HSE06 run on tetragonal Zr5Cu3 (#123), neutral vacant Cu site (12-fold site), 32-atom supercell, Cu-rich conditions (remark: doubtful: it includes the strain energy of another functional's geometry) finished: energy of formation = 1.28 eV